DFT results

Crystal & Symmetry & Case & Method & Result & experiment \\
\hline
Li₂PtF₆ (lithium platinum fluoride) & #136 & neutral vacancy on the F sublattice (site 1 of 2), 36-atom cell & DD-PBE0 & theoretical width of the largest electronic gap close to EF 5.782 eV; theoretical HOMO-LUMO energy gap ΔEHL 5.782 eV; net spin magnetic moment per cell 1 μB; largest on-site spin moment 0.556 μB & - \\
BaCaZnS₃ (barium calcium zinc sulfide) & #63 & - & DFT-r2SCAN & theoretical width of the largest electronic gap close to EF 2.560 eV; theoretical HOMO-LUMO energy gap ΔEHL 2.560 eV & - \\
RbInMo₂O₈ (rubidium indium molybdenum oxide) & #164 & - & DD-PBE0 & theoretical width of the largest electronic gap close to EF 7.406 eV; theoretical HOMO-LUMO energy gap ΔEHL 7.406 eV & - \\
GaAs & P42/mnm & Ge substituting for As, 1 in 16 & DFT-HSE06 & theoretical width of the largest electronic gap close to EF 1.140 eV; theoretical HOMO-LUMO energy gap ΔEHL 0.000 eV & undoped GaAs (phase not stated): band gap = 1.4 eV (direct, absorption edge) \\